Computed values

Task: estimate the HSE06 result for HfCu2 (P6/mmm, no. 191) (biaxially strained by +1.5% in the (0001) plane).
Answer: density of states N(E) averaged over approximately EF ± 0.2 eV 0.396 states/eV per atom, mean Fermi speed 5.500 10⁵ m/s and average in-plane stress (σxx + σyy)/2 (tensile > 0) 4.194 GPa

Task: estimate the r2SCAN result for ordered In0.75Al0.25Bi (Pm, no. 6).
Answer: density of states N(E) averaged over approximately EF ± 0.2 eV 0.031 states/eV per atom